First-principles data

In experiments on Sn3N4 (γ, spinel, Fd-3m), the density is 7.42 g/cm³. At the DFT-r2SCAN level, beta-tritin tetranitride shows a crystallographic density D$_x$ of 5.873 g/cm^3, an average distance from each atom to its closest neighbor of 2.031 angstrom, an a-axis lattice constant of 8.848 angstrom, a cell length c of 3.438 angstrom and a mean interatomic distance between tin and its 4 nearest neighbouring atoms of 2.039 angstrom.
At the DFT-r2SCAN level, YIn$_4$As$_5$ (I$\bar{4}$m2, #119) shows a crystallographic density D$_x$ of 5.182 g/cm^3, an average distance from each atom to its closest neighbor of 2.666 angstrom, an a-axis lattice constant of 4.361 angstrom, a cell length c of 31.09 angstrom and a ⟨d⟩ from the As site to its 4 NNs of 2.679 angstrom.
At the DFT-r2SCAN level, Mg$_2$GeSe$_4$ (Fd$\bar{3}$m, #227) shows a crystallographic density D$_x$ of 4.498 g/cm^3, an average distance from each atom to its closest neighbor of 2.490 angstrom, an a-axis lattice constant of 10.89 angstrom and an average first-shell bond length around the Se site of 2.409 angstrom.
At the DFT-HSE06 level, SrCaLaTaO6 (Cm) shows a crystallographic density D$_x$ of 6.146 g/cm^3, an average distance from each atom to its closest neighbor of 2.116 angstrom, an a-axis lattice constant of 10.06 angstrom, a b-axis length of 5.949 angstrom, a cell length c of 5.892 angstrom and a β (conventional cell) of 123.6 degrees.
Measurements on CdGeO3 (diopside type, C2/c) find a density of 5.7 g/cm³ (direct density measurement). At the DFT-r2SCAN level, CdGeO$_3$ (cadmium metagermanate) (R$\bar{3}$c, #167) shows a crystallographic density D$_x$ of 7.458 g/cm^3, an average distance from each atom to its closest neighbor of 1.972 angstrom, an a-axis lattice constant of 5.274 angstrom, a cell length c of 12.93 angstrom and a ⟨d⟩ from the Cd site to its 3 NNs of 2.205 angstrom.
According to DFT-r2SCAN, Zr4Ti4SiGe3 (I4mm) has a crystallographic density D$_x$ of 6.166 g/cm^3, an average distance from each atom to its closest neighbor of 2.728 angstrom, an a-axis lattice constant of 5.408 angstrom, a cell length c of 14.78 angstrom, a mean interatomic distance between silicon and its 9 nearest neighbouring atoms of 2.749 angstrom and a mean interatomic distance between germanium and its 9 nearest neighbouring atoms of 2.766 angstrom.
At the DFT-r2SCAN level, Pb3SnS4 (R-3m) shows a crystallographic density D$_x$ of 6.900 g/cm^3, an average distance from each atom to its closest neighbor of 2.958 angstrom, an a-axis lattice constant of 4.196 angstrom, a cell length c of 41.12 angstrom and a ⟨d⟩ from the S site to its 6 NNs of 2.968 angstrom.
According to DFT-r2SCAN, ordered TaGe$_{0.25}$Si$_{1.75}$ (Pmm2, #25) has a crystallographic density D$_x$ of 9.349 g/cm^3, an average distance from each atom to its closest neighbor of 2.677 angstrom, an a-axis lattice constant of 3.281 angstrom, a b-axis length of 6.562 angstrom, a cell length c of 8.192 angstrom and a ⟨d⟩ from the Ta site to its 10 NNs of 2.702 angstrom.
At the DFT-r2SCAN level, MgSeO$_4$ (magnesium selenate) (Pmn2$_1$, #31) shows a crystallographic density D$_x$ of 3.953 g/cm^3, an average distance from each atom to its closest neighbor of 1.715 angstrom, an a-axis lattice constant of 5.969 angstrom, a b-axis length of 4.924 angstrom, a cell length c of 4.781 angstrom and a shortest Mg nearest-neighbor distance of 2.056 angstrom.
According to r2SCAN+D3(BJ), In3GaTe10 (Cm) has a crystallographic density D$_x$ of 5.816 g/cm^3, an average distance from each atom to its closest neighbor of 2.767 angstrom, an a-axis lattice constant of 16.57 angstrom, a b-axis length of 4.279 angstrom, a cell length c of 13.61 angstrom and a β (conventional cell) of 90.71 degrees.
According to DFT-PBEsol, FeB$_2$ (iron diboride) (Pmmn, #59) has a crystallographic density D$_x$ of 5.728 g/cm^3, an average distance from each atom to its closest neighbor of 1.869 angstrom, an a-axis lattice constant of 2.752 angstrom, a b-axis length of 4.373 angstrom, a cell length c of 3.733 angstrom and a ⟨d⟩ from the Fe site to its 8 NNs of 2.053 angstrom.
At the DFT-r2SCAN level, Hf$_3$Zn$_2$Sn (P4/mmm, #123) shows a crystallographic density D$_x$ of 11.42 g/cm^3, an average distance from each atom to its closest neighbor of 2.892 angstrom, an a-axis lattice constant of 3.077 angstrom, a cell length c of 12.06 angstrom and a ⟨d⟩ from the Sn site to its 12 NNs of 3.140 angstrom.
According to DFT-r2SCAN, CuAgGa$_2$O$_4$ (P2/m, #10) has a crystallographic density D$_x$ of 6.766 g/cm^3, an average distance from each atom to its closest neighbor of 1.944 angstrom, an a-axis lattice constant of 5.166 angstrom, a b-axis length of 2.980 angstrom, a cell length c of 6.208 angstrom and a β (conventional cell) of 105.8 degrees.
At the DFT-r2SCAN level, Sc4PAsBi2 (P2/m) shows a crystallographic density D$_x$ of 6.326 g/cm^3, an average distance from each atom to its closest neighbor of 2.779 angstrom, an a-axis lattice constant of 6.886 angstrom, a b-axis length of 3.976 angstrom, a cell length c of 7.126 angstrom and a β (conventional cell) of 108.8 degrees.
At the DFT-HSE06 level, Fr$_2$Ag$_3$Cl$_5$ (C2/m, #12) shows a crystallographic density D$_x$ of 4.973 g/cm^3, an average distance from each atom to its closest neighbor of 2.820 angstrom, an a-axis lattice constant of 15.60 angstrom, a b-axis length of 4.455 angstrom, a cell length c of 9.989 angstrom and a β (conventional cell) of 114.3 degrees.
At the DFT-PBEsol level, Ti8MgCd3 (C2/m) shows a crystallographic density D$_x$ of 5.822 g/cm^3, an average distance from each atom to its closest neighbor of 2.794 angstrom, an a-axis lattice constant of 7.951 angstrom, a b-axis length of 7.971 angstrom, a cell length c of 6.990 angstrom and a β (conventional cell) of 106.5 degrees.
At the DFT-r2SCAN level, Ti4Nb3 (R-3m) shows a crystallographic density D$_x$ of 6.386 g/cm^3, an average distance from each atom to its closest neighbor of 2.555 angstrom, an a-axis lattice constant of 4.828 angstrom, a cell length c of 18.17 angstrom and a ⟨d⟩ from the Ti site to its 8 NNs of 2.848 angstrom.
At the DFT-r2SCAN level, Mn$_2$AlSi (I4mm, #107) shows a crystallographic density D$_x$ of 5.379 g/cm^3, an average distance from each atom to its closest neighbor of 2.395 angstrom, an a-axis lattice constant of 2.700 angstrom, a cell length c of 13.97 angstrom and a ⟨d⟩ from the Si site to its 10 NNs of 2.586 angstrom.
At the DFT-r2SCAN level, InGa$_2$Zn (P4/mmm, #123) shows a crystallographic density D$_x$ of 6.736 g/cm^3, an average distance from each atom to its closest neighbor of 2.951 angstrom, an a-axis lattice constant of 4.934 angstrom, a cell length c of 3.236 angstrom and a ⟨d⟩ from the Zn site to its 14 NNs of 3.145 angstrom.
According to DFT-r2SCAN, MoMnAl (I4mm) has a crystallographic density D$_x$ of 7.375 g/cm^3, an average distance from each atom to its closest neighbor of 2.510 angstrom, an a-axis lattice constant of 2.956 angstrom, a cell length c of 9.167 angstrom and a ⟨d⟩ from the Mo site to its 13 NNs of 2.730 angstrom.
At the DFT-r2SCAN level, Li$_2$Ni$_3$Si (R$\bar{3}$m, #166) shows a crystallographic density D$_x$ of 4.987 g/cm^3, an average distance from each atom to its closest neighbor of 2.413 angstrom, an a-axis lattice constant of 4.795 angstrom, a cell length c of 10.94 angstrom and a ⟨d⟩ from the Li site to its 16 NNs of 2.779 angstrom.
At the DFT-PBEsol level, Hf$_2$RuN$_3$ (I4/mmm, #139) shows a crystallographic density D$_x$ of 12.60 g/cm^3, an average distance from each atom to its closest neighbor of 2.137 angstrom, an a-axis lattice constant of 3.152 angstrom, a cell length c of 13.27 angstrom and a ⟨d⟩ from the Ru site to its 6 NNs of 2.228 angstrom.
According to DFT-r2SCAN, Mo$_2$ZrCN$_2$ (I4/mmm, #139) has a crystallographic density D$_x$ of 8.155 g/cm^3, an average distance from each atom to its closest neighbor of 2.132 angstrom and a mean interatomic distance between molybdenum and its 6 nearest neighbouring atoms of 2.213 angstrom.
According to DFT-r2SCAN, MgHg$_5$Se$_4$Te$_2$ (P31m, #157) has a crystallographic density D$_x$ of 7.149 g/cm^3, an average distance from each atom to its closest neighbor of 2.677 angstrom, an a-axis lattice constant of 7.679 angstrom, a cell length c of 7.269 angstrom and a mean interatomic distance between mercury and its 4 nearest neighbouring atoms of 2.743 angstrom.
At the DFT-HSE06 level, Mg2Hg2SSe3 (P3m1) shows a crystallographic density D$_x$ of 5.523 g/cm^3, an average distance from each atom to its closest neighbor of 2.567 angstrom, an a-axis lattice constant of 4.256 angstrom, a cell length c of 13.78 angstrom and a ⟨d⟩ from the Hg site to its 4 NNs of 2.630 angstrom.
According to DFT-PBEsol, TaNi5Al4 (P4/mmm) has a crystallographic density D$_x$ of 7.971 g/cm^3, an average distance from each atom to its closest neighbor of 2.487 angstrom, an a-axis lattice constant of 2.825 angstrom, a cell length c of 15.21 angstrom and an average first-shell bond length around the Ni site of 2.660 angstrom.
At the DFT-r2SCAN level, Mg$_2$Cd$_2$Zn$_2$TeSe$_5$ (Pm, #6) shows a crystallographic density D$_x$ of 4.746 g/cm^3, an average distance from each atom to its closest neighbor of 2.561 angstrom, an a-axis lattice constant of 7.322 angstrom, a b-axis length of 4.231 angstrom, a cell length c of 10.74 angstrom and a β (conventional cell) of 103.1 degrees.
At the DFT-r2SCAN level, Ta$_5$W (P4/mmm, #123) shows a crystallographic density D$_x$ of 17.09 g/cm^3, an average distance from each atom to its closest neighbor of 2.820 angstrom, an a-axis lattice constant of 3.268 angstrom, a cell length c of 9.902 angstrom and a ⟨d⟩ from the W site to its 8 NNs of 2.795 angstrom.
According to DFT-HSE06, ordered Cs$_{0.2}$Rb$_{0.8}$Cl (Immm, #71) has a crystallographic density D$_x$ of 2.827 g/cm^3, an average distance from each atom to its closest neighbor of 3.329 angstrom, an a-axis lattice constant of 4.756 angstrom, a b-axis length of 6.754 angstrom, a cell length c of 23.84 angstrom and a mean interatomic distance between chlorine and its 6 nearest neighbouring atoms of 3.372 angstrom.
At the DFT-r2SCAN level, Mo$_2$Al (P6$_3$/mmc, #194) shows a crystallographic density D$_x$ of 7.947 g/cm^3, an average distance from each atom to its closest neighbor of 2.598 angstrom, an a-axis lattice constant of 4.509 angstrom, a cell length c of 5.196 angstrom and an average first-shell bond length around the Mo site of 2.823 angstrom.
At the DFT-r2SCAN level, TiNbCN (P$\bar{3}$m1, #164) shows a crystallographic density D$_x$ of 6.441 g/cm^3, an average distance from each atom to its closest neighbor of 2.180 angstrom, an a-axis lattice constant of 3.020 angstrom, a cell length c of 10.89 angstrom and a ⟨d⟩ from the Nb site to its 6 NNs of 2.261 angstrom.
According to DFT-PBEsol, Ti$_2$Ge (Fmmm, #69) has a crystallographic density D$_x$ of 5.929 g/cm^3, an average distance from each atom to its closest neighbor of 2.595 angstrom and a mean interatomic distance between titanium and its 9 nearest neighbouring atoms of 2.770 angstrom.